Calculated properties

According to WC, an iron dopant on a cobalt site in cesium cobalt trichloride in #194 (1 in 6) has an average DOS within approximately ±0.4 eV of the Fermi level of 0.639 states/eV per atom, a spin polarization near EF of -93.21 %, a net μ_spin per cell of 19 μB and a largest single-site spin moment (m_max) of 3.612 μB.
According to r2SCAN, a neutral La-on-Rh antisite in La4Rh in I41/amd (30-atom cell) has an average outward relaxation of the first-neighbor shell around the defect of 0.209 Å and a maximum atomic displacement in the host lattice of 0.238 Å.
At the HSE06 level, a calcium dopant on a strontium site in Ba2SrTeO6 in #148 (1 in 4) shows a calculated maximum bandgap in the neighbourhood of the Fermi energy of 5.273 eV and a calculated highest occupied to lowest unoccupied eigenvalue gap of 5.273 eV.
According to vdW-DF3-opt1, a chlorine dopant on a boron site in Ta3B2 (tantalum boride) in #127 (1 in 12) (remark: doubtful: it includes the strain energy of another functional's geometry) has a ΔE_sub of 3.51 eV.
At the r2SCAN level, the (101) surface of Mg-Ti-Au compound Mg2TiAu3 in #123 (12.0 Å film) shows a mean NN distance of 2.773 Å, an extent of the slab's atomic coordinates along the surface normal of 11.25 Å and a minimum nearest-neighbour distance of 2.711 Å.
At the HSE06 level, a tungsten dopant on a tantalum site (next to 2 Ag, 7 Al, 3 Cu and 4 Ta) in Ta-Ag-Cu-Al compound Ta2AgCuAl2 in #6 (1 in 12) (remark: doubtful: the average over energy may be far from the value at the Fermi level itself, and can even change the other way) shows an average DOS within approximately ±0.4 eV of the Fermi level of 0.378 states/eV per atom.
At the LDA level, a freestanding sheet of InGaSe2 (indium gallium selenide) in #156 (2 layers) shows a calculated band gap of 0.92 eV.
According to HSE06, the (010) surface of BiTaO4 in Cm (7.9 Å film) has a mean NN distance of 1.932 Å, an extent of the slab's atomic coordinates along the surface normal of 6.474 Å and a minimum nearest-neighbour distance of 1.806 Å.
At the HSE06 level, MnPt5As (manganese platinum arsenide) in #123 shows an average DOS within approximately ±0.4 eV of the Fermi level of 0.332 states/eV per atom, a spin polarization near EF of 10.82 % and a largest single-site spin moment (m_max) of 4.415 μB.
According to HISS, beta-strontium cyanamide has a calculated minimum vertical band gap of 5.891 eV.
According to r²SCAN+SOC, the (100) surface of MgRu2Sn2 in P4/mbm (7.4 Å film) has an average DOS within approximately ±0.2 eV of the Fermi level of 0.997 states/eV per atom.
At the SevenNet-0 (machine-learned potential) level, the (10-10) surface of ZrCoC in P-62m (10.3 Å film) shows a surface energy per unit area of 1.73 J/m².
According to r2SCAN, a zinc dopant on a cadmium site in MgCdHg2Te4 (magnesium cadmium mercury telluride) in #160 (1 in 4) has a ΔE_sub of 0.10 eV.
At the HSE06+D3(BJ) level, hafnium trisulfide in #11 shows a calculated maximum bandgap in the neighbourhood of the Fermi energy of 1.966 eV and a calculated highest occupied to lowest unoccupied eigenvalue gap of 1.966 eV. As measured, it has an optical gap of 2.8 eV (ZrSe3 type, optical absorption).
At the r2SCAN level, a cobalt dopant on a niobium site in δ′-niobium nitride in #194 (1 in 24) shows an average DOS within approximately ±0.4 eV of the Fermi level of 0.212 states/eV per atom, a spin polarization near EF of 0.20 %, a net μ_spin per cell of 2.768 μB and a largest single-site spin moment (m_max) of 2.227 μB.
At the PBEsol level, the (10-10) surface of Ba-Al compound Ba2Al in #189 (22.7 Å film) shows a surface energy per unit area of 0.40 J/m².